crystal & symmetry & system & experiment & theory & remark & result \\
\hline
orthorhombic Al3Ru4W & Pmmm & - & - & DFT (PBEsol) & - & density of states within about 0.2 eV of the Fermi level 0.462 states/eV per atom; shear modulus (Hill average) 120.5 GPa; Young's modulus (Hill average) 310.3 GPa; Poisson's ratio (Hill average) 0.287; longitudinal speed of sound in a polycrystal 6.294 km/s; transverse speed of sound in a polycrystal 3.439 km/s \\
Mg2CdZnSe3S & Cm & - & - & PBEsol+D3 & - & computed band gap 1.64 eV \\
rhombohedral Al2InBP4 & R3m & - & - & DFT (PBEsol) & - & lowest optical phonon at the zone centre (negative if imaginary) 54.37 cm⁻¹; mean lattice thermal conductivity at 300 K 6.393 W/(m K); lattice thermal conductivity across the c axis at 300 K 7.545 W/(m K); mean lattice thermal conductivity at 300 K with a single isotope of each element 6.399 W/(m K) \\
A15 vanadium-gallium & Pm-3n & - & - & vdW-DF3-opt1 & - & formation energy -0.19 eV per atom \\
TaPt2Cu & I4/mmm & - & - & r2SCAN+SOC & - & formation energy -0.61 eV per atom \\
tetragonal NbFr2OF5 & I4mm & uniaxially strained by -4.5% along [100] & - & DFT (r2SCAN) & - & lattice constant c 10.07 Å; density 5.271 g/cm³; mean distance to the nearest neighbour 2.195 Å; shortest distance from F to its first shell of neighbours 1.953 Å; longest distance from F to its first shell of neighbours 2.094 Å; mean transverse strain 1.777 % \\
tetragonal PdSrAs & I41md & - & - & PBEsol+DMFT & - & largest lasting moment of a d shell in the paramagnet 0.021 μB; largest instantaneous moment of a d shell 0.645 μB; mass enhancement of the quasiparticles 1.016 \\
monoclinic HSbS2 & C2/m & - & - & HSE06+D3(BJ) & - & formation energy -0.30 eV per atom \\
CuAu-type copper indium sulfide & - & +0.5% isotropic strain within the (001) plane & - & DFT (PBEsol) & - & lowest optical phonon at the zone centre (negative if imaginary) 65.43 cm⁻¹ \\
monoclinic ZnN6 & C2 & -2.4% isotropic strain within the (001) plane & - & DFT (r2SCAN) & - & static dielectric constant 5.4 \\
tetragonal HgCd4SeTe4 & I-4 & uniaxially strained by -2.4% along [110] & - & r2SCAN0+SOC & - & computed band gap 1.76 eV \\
BeZn3S4 & R3m & - & - & PBE0 & - & computed smallest direct gap 4.512 eV \\
zinc-blende aluminum phosphide & - & uniaxially strained by +1.2% along [111] & unstrained AlP (zincblende, F-43m): zone-centre TO phonon 54.5 meV, or 440 cm⁻¹ & r2SCAN+D3(BJ)-ATM & without LO-TO splitting & highest zone-center phonon frequency 442 cm⁻¹ \\
rhombohedral AgAl2Sc3Se8 & R3m & - & - & DD-RSH-CAM+SOC & - & computed smallest direct gap 1.182 eV \\
trigonal Al4GaInN6 & P3m1 & - & - & PET-MAD-S 1.6 (machine-learned potential) & - & formation energy -1.17 eV per atom \\
ScAlPAs & Cm & - & - & PET-OMat-S (machine-learned potential) & - & shear modulus (Hill average) 15.11 GPa; Young's modulus (Hill average) 42.00 GPa; Poisson's ratio (Hill average) 0.390; longitudinal speed of sound in a polycrystal 5.291 km/s; transverse speed of sound in a polycrystal 2.250 km/s; elastic Debye temperature 259.9 K \\
trigonal In2NP & P3m1 & - & - & hybrid DFT (HSE06) & - & computed band gap 0.00 eV \\
Sc2InSe & R3m & - & - & DFT (PBEsol) & - & resistivity times mean free path, ρλ (mean over directions) 19.36 10⁻¹⁶ Ω m²; resistivity times mean free path, ρλ (in the basal plane) 16.52 10⁻¹⁶ Ω m²; resistivity times mean free path, ρλ (along c) 29.51 10⁻¹⁶ Ω m²; Poisson's ratio (Hill average) 0.271; longitudinal speed of sound in a polycrystal 4.857 km/s; transverse speed of sound in a polycrystal 2.721 km/s \\
trigonal Al2GaPAs2 & P3m1 & ε_biax = +2.4% in the (0001) plane, all other strains zero & - & DFT (PBEsol) & - & energy relative to the unstrained cell 13.80 meV/atom; mean in-plane stress, positive in tension 4.092 GPa \\
trigonal PtZr2S4Se2 & P3m1 & - & - & SCAN & doubtful: it includes the strain energy of another functional's geometry & formation energy -1.36 eV per atom \\
Y3NiAg2 & P4/mmm & - & - & MACE-MPA-0 (machine-learned potential) & - & formation energy -0.35 eV per atom \\
tetragonal AlFeMn & P4/nmm & - & - & PET-OMat-S (machine-learned potential) & - & lowest optical phonon at the zone centre (negative if imaginary) 146.9 cm⁻¹ \\
orthorhombic strontium indate & Pnma & - & - & DFT (r2SCAN) & without LO-TO splitting & highest zone-center phonon frequency 604 cm⁻¹ \\
In2Al2SbAs3 & Cm & - & - & vdW-DF-cx & - & formation energy -0.23 eV per atom \\